First-principles data

cadmium selenide in P42/mnm, cell parameters taken from CdS | MVS | calculated band-gap energy: 2.40 eV [experiment: unstrained CdSe (α, P63mc): band gap 1.74 eV (298 K)]
Cs1 La1 O8 Se2 in P-3m1 | DFT-PBEsol (remark: doubtful: two programs disagree under PBEsol) | calculated band-gap energy: 4.16 eV
Ag1 Al1 Hg2 Te4 in I-42m | r2SCAN+rVV10 | calculated band-gap energy: 0.54 eV
Ge1 Hf1 Mg4 O8 in F-43m | hybrid DFT (HSE06) | calculated band-gap energy: 5.15 eV
HfTa2Pt2S10 in C2/m | DFT (LDA) | calculated band-gap energy: 0.00 eV
Mo1 O8 V2 in Cmm2, uniaxially strained by -1% along [001] | hybrid DFT (HSE06) (remark: doubtful: it relaxed to a cell whose proportions differ from the given one's by over 8%) | calculated band-gap energy: 2.66 eV
F4 Pt1 Zn1 in I-4, cell parameters taken from PdZnF4 | hybrid DFT (HSE06) | calculated band-gap energy: 3.89 eV
Mg6S3OSe2 in P1 | hybrid DFT (HSE06) | calculated band-gap energy: 3.19 eV
HgTe in P63/mmc | hybrid DFT (HSE06) | calculated band-gap energy: 0.00 eV [experiment: HgTe (F-43m): band gap 0.0 eV (300 K)]
ordered IrAsTe0.25Se0.75 in R3 | GW (G0W0@HSE06) | calculated band-gap energy: 1.72 eV
Au2Ga2S3Se in C2, on the lattice of Ag2Ga2S3Se | DFT (LDA) | calculated band-gap energy: 0.65 eV
Ga3 O7 P1 in R3m, cell parameters taken from Al3PO7 | r2SCAN+rVV10 | calculated band-gap energy: 5.08 eV